Calculations on Ga3AlAs4 (I-42m) (+2% uniaxial strain along [100]) with rev-vdW-DF2 yield a m_e* of 0.04 m0.